r2SCAN predicts that MgCdO2 in R-3m has an average Mg vibrational frequency ωav of 303 cm⁻¹, an average Cd vibrational frequency ωav of 140 cm⁻¹ and an average O vibrational frequency ωav of 379 cm⁻¹.
r2SCAN gives cuprous sulfate in C2/c an average Cu vibrational frequency ωav of 138 cm⁻¹, an average S vibrational frequency ωav of 649 cm⁻¹ and an average O vibrational frequency ωav of 509 cm⁻¹.
r2SCAN gives Li2CdSnS4 in Pmn21 an average Li vibrational frequency ωav of 329 cm⁻¹, an average Cd vibrational frequency ωav of 95 cm⁻¹, an average Sn vibrational frequency ωav of 147 cm⁻¹ and an average S vibrational frequency ωav of 234 cm⁻¹.
r²SCAN+rVV10 predicts that SeO2 in P42/mbc has an average Se vibrational frequency ωav of 238 cm⁻¹ and an average O vibrational frequency ωav of 431 cm⁻¹.
r²SCAN+U predicts that Mn3WO6 in R-3 has an average Mn vibrational frequency ωav of 188 cm⁻¹, an average W vibrational frequency ωav of 176 cm⁻¹ and an average O vibrational frequency ωav of 413 cm⁻¹.
r2SCAN predicts that CuRhSnS4 in Imma has an average Cu vibrational frequency ωav of 115 cm⁻¹, an average Rh vibrational frequency ωav of 197 cm⁻¹, an average Sn vibrational frequency ωav of 146 cm⁻¹ and an average S vibrational frequency ωav of 286 cm⁻¹.
r²SCAN+rVV10 gives Cs5Br4Cl in Immm an average Cs vibrational frequency ωav of 54 cm⁻¹, an average Br vibrational frequency ωav of 70 cm⁻¹ and an average Cl vibrational frequency ωav of 100 cm⁻¹.
r²SCAN+U predicts that BaCaFe4O8 in P-31m has an average Ba vibrational frequency ωav of 79 cm⁻¹, an average Ca vibrational frequency ωav of 222 cm⁻¹, an average Fe vibrational frequency ωav of 278 cm⁻¹ and an average O vibrational frequency ωav of 406 cm⁻¹.
r²SCAN+rVV10 predicts that BaSrMnS3 in Pnma has an average Ba vibrational frequency ωav of 97 cm⁻¹, an average Sr vibrational frequency ωav of 108 cm⁻¹, an average Mn vibrational frequency ωav of 171 cm⁻¹ and an average S vibrational frequency ωav of 210 cm⁻¹.
r2SCAN gives barium bismuth niobate in Cmc2_1 an average Ba vibrational frequency ωav of 125 cm⁻¹, an average Bi vibrational frequency ωav of 98 cm⁻¹, an average Nb vibrational frequency ωav of 250 cm⁻¹ and an average O vibrational frequency ωav of 393 cm⁻¹.
r2SCAN gives FrOs2O6 in Fd-3m a centroid of the phonon DOS of 328 cm⁻¹, an equivalent Debye temperature for the first phonon frequency moment of 630 K, a maximum phonon gap of 30 cm⁻¹, an E_ZPE of 61.1 meV/atom and a specific heat at constant volume at 298 K of 0.252 J/(g K).
r2SCAN gives Ti2Pt2AlSb in I-42d an average Ti vibrational frequency ωav of 243 cm⁻¹, an average Pt vibrational frequency ωav of 122 cm⁻¹, an average Al vibrational frequency ωav of 288 cm⁻¹ and an average Sb vibrational frequency ωav of 154 cm⁻¹.